DFT results

Calculations on a V_As defect in the vicinity of the interface between Al$_2$O$_3$ and the Ga-terminated (001) surface of GaAs (depth 1.7 Å in GaAs from interface 1, upper cation-terminated GaAs(001)/Al$_2$O$_3$ interface) with hybrid DFT (HSE06) (remark: one site in one model; a metastable level; includes a wider rearrangement of the stack; this method missed its lab check) yield a transition level above valence band of GaAs (+3/+2) of 0.23 eV, a transition level above valence band of GaAs (+1/0) of 0.92 eV and a transition level above valence band of GaAs (0/-1) of 0.91 eV.

Calculations on a V_O defect in the vicinity of the interface between HfO$_2$ and the Ga-terminated (001) surface of GaAs (0.4 Å into the amorphous HfO2 from interface 2, the lower cation-terminated (001) face of GaAs against HfO2, at a site bonded to 2 Ga + 1 Hf) with DFT (r2SCAN) (remark: one site in one model; one charge is only metastable; a lower structure may be missing; the same calculation in HSE06 missed its lab check) yield a transition level above valence band of GaAs (+2/0) of -0.18 eV.

With DFT (r2SCAN), we obtain for an H interstitial near the interface of fully strained In$_{0.5}$Ga$_{0.5}$P on GaAs(001) (7.1 Å into GaAs from interface 1, bonded to 1 As + 1 Ga at charge +1 and to 1 Ga at charge -1) (remark: one site in one model; one charge is only metastable; the same calculation in HSE06 missed its lab check) a transition level above valence band of GaAs (+1/0) of 0.95 eV.